Computed values

* tetragonal Cs3CuF5 [P4/mbm, #127]: MACE-MPA-0 (machine-learned potential) (remark: without LO-TO splitting) highest optical phonon frequency at Γ 476 cm⁻¹
* Sn5ZnO6 [Pmm2], -2% uniaxial strain along [010]: r2SCAN+D3(BJ) a 3.859 Å, unit cell dimension b 11.20 Å, lattice parameter c 4.752 Å, mass per unit volume 6.104 g/cm3, mean NN distance 2.127 Å, shortest center-to-vertex distance in the Zn coordination polyhedron 1.996 Å